According to r²SCAN, Ce1 P4 Rh4 Y3 (C2) has a shortest distance from Rh to its first shell of neighbours of 2.315 Å and a longest distance from Rh to its first shell of neighbours of 2.358 Å.
At the r²SCAN level, La4OsRhFe2Si8 (Cm) shows a shortest distance from Rh to its first shell of neighbours of 2.325 Å and a longest distance from Rh to its first shell of neighbours of 2.383 Å.